With GGA-PBEsol, we obtain for D019 WIr$_{3}$ (-1.6% (11$\bar{2}$0) biaxial strain) a N(E) within ~0.2 eV of E$_{F}$ of 0.514 states/eV per atom, an energy difference ΔE with respect to the unstrained lattice of 18.77 meV atom⁻¹ and a ⟨σ$_{∥}$⟩ (tension positive) of -13.34 GPa.

With r2SCAN-L, we obtain for Nb$_{3}$S$_{4}$Se$_{2}$ (P3m1, no. 156) (in the Re$_{3}$S$_{4}$Se$_{2}$ lattice) a N(E) within ~0.2 eV of E$_{F}$ of 0.900 states/eV per atom.

With HISS, we obtain for Fe$_{2}$PdB$_{2}$ (P4/mbm, no. 127) a N(E) within ~0.2 eV of E$_{F}$ of 0.225 states/eV per atom, a degree of spin polarisation around E$_{F}$ of -50.44 % and a largest on-site spin moment of 2.966 Bohr magnetons.

Calculations on MoRuGe (P$\bar{6}$m2, no. 187) with LDA yield a N(E) within ~0.2 eV of E$_{F}$ of 0.340 states/eV per atom and a mean Fermi speed of 5.561 10⁵ m/s.

Calculations on Ti3Sn (Pm-3m) (+2.4% biaxial strain in the (110) plane, other dimensions held) with r²SCAN yield a N(E) within ~0.2 eV of E$_{F}$ of 1.271 states/eV per atom, a mean Fermi speed of 1.789 10⁵ m/s, an energy difference ΔE with respect to the unstrained lattice of 17.91 meV atom⁻¹ and a ⟨σ$_{∥}$⟩ (tension positive) of 6.288 GPa.

Calculations on Pd$_{2}$Pb (P6$_{3}$/mmc, no. 194) (-2% (0001) biaxial strain) with MS-B86bl (remark: doubtful: the average over energy may be far from the value at the Fermi level itself, and can even change the other way) yield a N(E) within ~0.2 eV of E$_{F}$ of 0.496 states/eV per atom.

With r²SCAN, we obtain for TaTiNb$_{5}$Pd (Immm, no. 71) (-2.4% [100] uniaxial strain) a N(E) within ~0.2 eV of E$_{F}$ of 1.219 states/eV per atom, an energy difference ΔE with respect to the unstrained lattice of 3.493 meV atom⁻¹ and a uniaxial stress (tension positive) of -2.849 GPa.

With r²SCAN, we obtain for Sc5Co4Pd (P4/mmm) (-3% biaxial strain in the (001) plane) a N(E) within ~0.2 eV of E$_{F}$ of 0.337 states/eV per atom and a ⟨σ$_{∥}$⟩ (tension positive) of -7.239 GPa.

With r2SCAN-L, we obtain for LaNiO$_{3}$ (Imma, no. 74) a N(E) within ~0.2 eV of E$_{F}$ of 0.308 states/eV per atom.

Calculations on Pb$_{3}$SiO (Pm$\bar{3}$m, no. 221) with SCAN+rVV10 yield a N(E) within ~0.2 eV of E$_{F}$ of 0.210 states/eV per atom.

With r²SCAN, we obtain for ε-Fe2N-type tungsten semicarbide (+0.8% [0001] uniaxial strain) a N(E) within ~0.2 eV of E$_{F}$ of 0.556 states/eV per atom, an energy difference ΔE with respect to the unstrained lattice of 0.818 meV atom⁻¹ and a uniaxial stress (tension positive) of 2.740 GPa.

With GGA-PBEsol, we obtain for BaCd$_{2}$ (P6/mmm, no. 191) a N(E) within ~0.2 eV of E$_{F}$ of 0.770 states/eV per atom and a mean Fermi speed of 4.551 10⁵ m/s.

With GGA-PBEsol, we obtain for Rh$_{3}$Sn$_{4}$ (R$\bar{3}$m, no. 166) a N(E) within ~0.2 eV of E$_{F}$ of 0.784 states/eV per atom.

Calculations on MgLa2Zn3 (P4/mmm) (+1.5% shear strain between [110] and [001]) with HSE yield a N(E) within ~0.2 eV of E$_{F}$ of 0.721 states/eV per atom.

Calculations on 2H-vanadium(IV) telluride with r2SCAN+D3(BJ) yield a N(E) within ~0.2 eV of E$_{F}$ of 0.155 states/eV per atom, a degree of spin polarisation around E$_{F}$ of 63.94 % and a largest on-site spin moment of 1.263 Bohr magnetons.

With GGA-PBEsol, we obtain for Y2Hf2Rh3 (R-3m) a N(E) within ~0.2 eV of E$_{F}$ of 0.636 states/eV per atom.

With LDA, we obtain for In$_{2}$ZnTe$_{2}$ (P2$_{1}$/m, no. 11) a N(E) within ~0.2 eV of E$_{F}$ of 0.336 states/eV per atom.

With GGA-PBEsol, we obtain for HgCoS$_{2}$ (P6$_{3}$/mmc, no. 194) a N(E) within ~0.2 eV of E$_{F}$ of 0.499 states/eV per atom.

With GGA-PBEsol, we obtain for Fe$_{7}$Sn (I4/mmm, no. 139) a N(E) within ~0.2 eV of E$_{F}$ of 0.846 states/eV per atom, a degree of spin polarisation around E$_{F}$ of -10.93 %, a largest on-site spin moment of 2.442 Bohr magnetons, a MAE (positive for easy axis) of 0.050 meV atom⁻¹, a magnetocrystalline anisotropy energy per unit volume (positive values favor an easy axis) of 0.669 MJ/m³ and an orbital moment of the most magnetic element of 0.057 Bohr magnetons.

With HSE, we obtain for Nb$_{6}$NiPt (Pm$\bar{3}$, no. 200) a N(E) within ~0.2 eV of E$_{F}$ of 0.768 states/eV per atom, an arithmetic mean of the Voigt and Reuss shear moduli of 97.14 GPa, a Young's modulus E in the Hill approximation of 252.8 GPa, an elastic tensor component C$_{11}$ of 415.4 GPa, an elastic tensor component C$_{12}$ of 110.1 GPa and an elastic tensor component C$_{44}$ of 71.19 GPa.

Calculations on Y3AgPd2Si2Ge (Amm2) (+3% uniaxial strain along [100], other dimensions held) with r²SCAN yield a N(E) within ~0.2 eV of E$_{F}$ of 0.542 states/eV per atom, an energy difference ΔE with respect to the unstrained lattice of 8.578 meV atom⁻¹ and a uniaxial stress (tension positive) of 4.641 GPa.

Calculations on Mg2Hf2Sc (I4/mmm) with N12-SX yield a N(E) within ~0.2 eV of E$_{F}$ of 0.662 states/eV per atom.

Calculations on Bi2Te3-type diindium tritelluride (sheared by +6.75% between the [1$\bar{1}$00] and [11$\bar{2}$0] axes) with r2SCAN+D4 yield a N(E) within ~0.2 eV of E$_{F}$ of 0.259 states/eV per atom.

With r²SCAN, we obtain for copper metagermanate (CuGeO$_{3}$) (R3c, no. 161) a N(E) within ~0.2 eV of E$_{F}$ of 0.417 states/eV per atom, a degree of spin polarisation around E$_{F}$ of -100 % and a largest on-site spin moment of 0.645 Bohr magnetons.

With SG4, we obtain for Ni2PtCu4Al3 (P3m1) a N(E) within ~0.2 eV of E$_{F}$ of 0.410 states/eV per atom.

Calculations on Ge2W (I4/mmm) with AM05 yield a N(E) within ~0.2 eV of E$_{F}$ of 0.274 states/eV per atom and a mean Fermi speed of 4.561 10⁵ m/s.

Calculations on BaCu2O3 (Cmmm) (-0.5% biaxial strain in the (001) plane) with r²SCAN yield a N(E) within ~0.2 eV of E$_{F}$ of 0.291 states/eV per atom, an energy difference ΔE with respect to the unstrained lattice of 0.826 meV atom⁻¹ and a ⟨σ$_{∥}$⟩ (tension positive) of -1.625 GPa.

With optPBE-vdW, we obtain for L21 Au$_{2}$CeIn (remark: doubtful: the run may have ended in a false, metastable or unconverged electronic or spin state) a N(E) within ~0.2 eV of E$_{F}$ of 1.997 states/eV per atom, a mean Fermi speed of 1.849 10⁵ m/s and a largest on-site spin moment of 0.000 Bohr magnetons.

With r²SCAN, we obtain for Ag$_{5}$Sn$_{2}$ (P$\bar{1}$, no. 2) a N(E) within ~0.2 eV of E$_{F}$ of 0.308 states/eV per atom.

With MVS, we obtain for PtPdGeSi (P4mm) a N(E) within ~0.2 eV of E$_{F}$ of 0.179 states/eV per atom and a mean Fermi speed of 8.110 10⁵ m/s.

With AM05, we obtain for Nb2NiBi (P21/m) a N(E) within ~0.2 eV of E$_{F}$ of 0.851 states/eV per atom.

With BEEF-vdW, we obtain for 1T-silicon ditelluride (+3% [11$\bar{2}$0] uniaxial strain) a N(E) within ~0.2 eV of E$_{F}$ of 0.440 states/eV per atom, a mean Fermi speed of 5.016 10⁵ m/s, an energy difference ΔE with respect to the unstrained lattice of 2.263 meV atom⁻¹ and a uniaxial stress (tension positive) of 0.755 GPa.